formula & space group & system & functional & remark & result \\
\hline
elemental tantalum (Ta) & Im$\bar{3}$m, No. 229 & randomly distributed H interstitials, 12.0 per 100 lattice sites & GGA-PBEsol & - & atomic RMSD from ideal lattice sites 0.05 Å; largest principal strain against the perfect crystal at equal volume (in any cell, uncertain by up to 2 points) 0.2 %; average number of Ta neighbors per interstitial atom 4 \\
monoclinic hafnium(IV) oxide & - & (N$_{\mathrm{i}}$–N$_{\mathrm{i}}$) defect complex, charge +2, at a 3-fold site of O, C1 symmetry & PBEsol at r²SCAN's lattice & - & bond length r(N–N) in the defect center 1.227 Å \\
sphalerite zinc monoselenide & - & Mg$_{\mathrm{i}}$, in the growth that favours it most, with chemical potentials relative to the elements of -1.24 eV for Mg & r²SCAN with HSE06 band edges & a lower state may be missing; not checked against measurements & charge-state +2 formation energy (E$_{F}$ at the VB maximum) -0.87 eV; formation energy with the Fermi level at midgap 1.55 eV \\
slab of Si(001) with an otherwise unterminated 2×1 surface & - & band of the bend of SiH bonded to three Si (4 modes per cell) at the reacting site before the step H* + H* → H2(g) (at the two atoms of one dimer (Si-H and Si-H)), 2.4 nm² cell & rev-vdW-DF2 & not checked against measurements & IR intensity per cell with the field normal to the surface 0.2 km/mol \\
amorphous 5:1:6 indium-gallium-zinc oxide & - & In atom (bonded to 6 O at 2.14 to 2.26 Å), defect-free, quenched sample 4 & HSE06 on r²SCAN geometries & such values missed their lab check, which had only other elements; a learned potential made the glass & quadrupole coupling constant C_Q of ¹¹⁵In 137 MHz \\
non-crystalline CaMgSi$_{2}$O$_{6}$ & - & reaction Mg-O + H2O → Mg-OH + H-O of one molecule with one Mg-O bond, at one 2.02 Å bond picked for a low transition state and for a low product, with the attacked Mg bonded to 5 O, and the leaving O to 1 Si, 1 Mg and 1 Ca at angles of 88° and 118° to the bond & r²SCAN on r²SCAN+rVV10 geometries & the same calculation in r2SCAN+rVV10 missed its lab check on reaction energies; a learned potential made the glass; other bonds change too; the search is unsure in glasses with a metal; the attacked bond doesn't fully break; includes a lasting rearrangement of the glass & E(product) − E(empty glass) − E(free molecule) -0.96 eV \\
bare W(110) & - & reaction [C4H11O3P]* + Ru(tmm)(CO)3 → [C4H11O3P]Ru(tmm)(CO)2* + CO (Ru(tmm)(CO)3 = tricarbonyl(trimethylenemethane)ruthenium) at a full inhibitor layer of butylphosphonic acid (bound by BuPO3H2 → PC4H10O3* + ½ H2; 5.4 per nm²), less one molecule per cell,, 1.48 nm² cell, gas at 10 Pa & transition-state theory on r²SCAN+rVV10 & not checked against measurements; a structure isn't fully relaxed; from a constrained structure, not a true saddle; the final products' energy is unknown; the reference layer relaxed to a lower form; with estimated vibrations & log10(net TOF / s⁻¹) at 150 °C, without competing reactions -46.2; log10(net TOF / s⁻¹) at 250 °C, without competing reactions -38.1; log10(net TOF / s⁻¹) at 350 °C, without competing reactions -32.4 \\
wurtzite zinc monoxide & - & (Al$_{\mathrm{Zn}}$–Sn$_{\mathrm{Zn}}$) defect complex, charge +1, atom: Sn with 4 O at 2.11 to 2.39 Å, part of the defect & r²SCAN & - & ground-state partial charge on tin from Bader analysis 1.54 e \\
CH3N(CH)CH2 adsorbed on Al-terminated RuAl(100) & - & - & RPBE//rev-vdW-DF2 & the same calculation in rev-vdW-DF2 missed its lab check & E$_{form}$ (ref. CH$_{4}$(g), NH$_{3}$(g), H$_{2}$(g)) 4.34 eV \\
beta-trisilicon tetranitride & - & N$_{\mathrm{Si}}$, net spin 1 μB at charge 0 and 0 μB at charge -1, in a metastable form at charge 0 & DD-r²SCAN + one-dimensional multiphonon theory with HSE06 coupling & from an extrapolated curve; other routes probably dominate; such values missed their lab check badly, and real capture can be far faster & hole-capture cross section of the -1 charge state at 300 K, direct multiphonon process 5.9e-17 cm² \\
gas-phase reaction WMeF5 → WF5 + Me & - & - & PBE0-D3(BJ) & - & interatomic distance from tungsten to the carbon atom of the leaving ligand in the reactant 2.106 Å; cumulative Wiberg-Mayer bond order of the leaving ligand to the remaining fragment 0.91; k$_{rel}$ (relaxed force constant) of the bond undergoing dissociation 235 N/m; QTAIM charge of the leaving ligand in the reactant -0.23 e; vertical electronic dissociation energy (unrelaxed fragments) 302 kJ/mol \\
gas-phase reaction [Sn(OMe)4]2 → 2 Sn(OMe)4 & - & - & ωB97M-V//PBE0-D3(BJ) & not checked against measurements & dissociation enthalpy at 298 K 152.9 kJ/mol; reaction Gibbs free energy at 298 K and 1 bar 87 kJ/mol; reaction Gibbs free energy at 500 K and 1 bar 44 kJ/mol; reaction Gibbs free energy at 700 K and 1 bar 2 kJ/mol \\
dissociative electron ionisation of an isolated MoOBr molecule into MoBr⁺, atomic oxygen and 2 outgoing electrons & - & - & B2GP-PLYP-D3(BJ)//ωB97X-D3(BJ) & not checked against measurements & thermochemical reaction threshold ΔE(0 K) 14.33 eV \\
aqueous [GeF$_{4}$(OH)(H$_{2}$O)]⁻ ion & - & octahedral, singlet & B3LYP-D4/C-PCM with no outer waters & - & shortest bonded Ge–F distance 1.812 Å; Ge–F bond length (max) 1.831 Å; Ge–O$_{OH}$ distance 1.827 Å; distance between germanium and the coordinated water oxygen 2.123 Å \\
Mo native oxide (a-MoO$_{3}$ model, OH density 4.1 nm⁻²) versus a-SiO$_{2}$ (OH density 4.1 nm⁻²) & - & initial uptake of bis(acetylacetonato)dicarbonylruthenium with no inhibitor, precursor at 10 Pa & transition-state theory on HSE06-D3(BJ)//r²SCAN+rVV10 (no better than guessing on published processes) & r2SCAN+rVV10 missed its lab check on sticking probabilities; first steps on ideal surfaces, not a film's selectivity; one patch of a glass that a learned potential made; the slab has a lower form; this approach missed its lab check on selectivity; uptake on SiO2 is rough; uptake on oxidised Mo is rough & base-10 logarithm of the oxidized-Mo-to-SiO$_{2}$ uptake rate ratio at 250 °C 3.8; base-10 logarithm of the oxidized-Mo-to-SiO$_{2}$ uptake rate ratio at 350 °C 2.1 \\
the reaction Si(CH3)3(OC(CH3)(CHC(CH3)(O)))* → Si(CH3)2(OC(CH3)(CHC(CH3)(O)))* + CH3* on Ru(0001) & - & - & RPBE//rev-vdW-DF2 & the reactant is unbound in this method, so this means little & reaction barrier measured from the adsorbed reactant 1.22 eV \\